crystal	space group	case	functional	remark	result
amorphous SiO2 with 4.1 OH per nm²	-	band of the symmetric C-H stretch of CH3 bonded to C (3 modes per cell) at the reacting site before the step O-H* + O-Hf(NEtMe)3* → (O)2Hf(NEtMe)2* + HNEtMe (earlier: Hf(NEtMe)4 binds at O-H and loses NEtMe as HNEtMe), 1.5 nm² cell	r2SCAN+rVV10	such values missed their lab check in r2SCAN+rVV10; one small patch, and a learned potential made the glass	intensity-weighted ⟨ν̃_harm⟩ 3004 cm-1; Morse-corrected vibrational frequency 2876 cm-1; harmonic frequency ω of the deuterated analog (D for H) 2162 cm-1
diamond cubic Si	Fd-3m	Ga on Si's site next to interstitial C, charge 0, C2v symmetry, local vibrational mode: the highest of 2	PBEsol at r2SCAN's lattice	-	harmonic wavenumber for a supercell of 64 lattice sites with single-k-point sampling 964 cm-1